First-principles data

r²SCAN+rVV10 run on a shorted capacitor of polar (Pca21) Hf0.5Zr0.5O2 (001) between O-ended RuO2(100) electrodes, 8 cation planes thick, ordered alloy, rutile RuO2 strained to fit the film, abrupt single-domain model, polarization counted from cubic fluorite, with 1/2 O removed for each outermost cation at its top interface, polarized toward the top interface, polarity named as it started, planes counted from the interface that the polarization points away from (remark: not checked against measurements; the film didn't stay uniform, so its phase and any polarization are only the starting ones; the relaxation didn't fully converge; an electrode reconstructed) finished: layer-resolved out-of-plane cation–anion polar shift (cation layer 2) = -0.11 Å, layer-resolved out-of-plane cation–anion polar shift (cation layer 3) = -0.10 Å, layer-resolved out-of-plane cation–anion polar shift (cation layer 4) = -0.09 Å, layer-resolved out-of-plane cation–anion polar shift (cation layer 5) = -0.09 Å, layer-resolved out-of-plane cation–anion polar shift (cation layer 6) = -0.09 Å, layer-resolved out-of-plane cation–anion polar shift (cation layer 7) = -0.08 Å
r²SCAN+rVV10 run on shorted metal-ferroelectric-metal structure of Pca2_1 Hf₀.₅Zr₀.₅O₂(001) with Ti-terminated TiN(111) as top and bottom electrodes, 8 cation planes thick, ordered alloy, rock-salt TiN strained to fit the film, abrupt single-domain model, polarization counted from cubic fluorite, with Ta in place of the metal of the electrode's first plane at its top interface, polarized toward the top interface, planes counted from the interface that the polarization points away from (remark: not checked against measurements) finished: layer-resolved out-of-plane cation–anion polar shift (cation layer 2) = 0.29 Å, layer-resolved out-of-plane cation–anion polar shift (cation layer 3) = 0.30 Å, layer-resolved out-of-plane cation–anion polar shift (cation layer 4) = 0.30 Å, layer-resolved out-of-plane cation–anion polar shift (cation layer 5) = 0.31 Å, layer-resolved out-of-plane cation–anion polar shift (cation layer 6) = 0.31 Å, layer-resolved out-of-plane cation–anion polar shift (cation layer 7) = 0.31 Å
r²SCAN+rVV10 run on zero-bias MIM junction of FE Hf₀.₅Zr₀.₅O₂(001) (Pca2_1) with W(110) on both sides, 8 cation planes thick, ordered alloy, bcc W strained to fit the film, abrupt single-domain model, polarization counted from cubic fluorite, with Mg in place of all the outermost cations and 1 O removed for each outermost cation at its top interface, polarized toward the top interface, planes counted from the interface that the polarization points away from (remark: not checked against measurements; the film became distorted at an interface) finished: layer-resolved out-of-plane cation–anion polar shift (cation layer 2) = 0.30 Å, layer-resolved out-of-plane cation–anion polar shift (cation layer 3) = 0.32 Å, layer-resolved out-of-plane cation–anion polar shift (cation layer 4) = 0.32 Å, layer-resolved out-of-plane cation–anion polar shift (cation layer 5) = 0.32 Å, layer-resolved out-of-plane cation–anion polar shift (cation layer 6) = 0.31 Å, layer-resolved out-of-plane cation–anion polar shift (cation layer 7) = 0.30 Å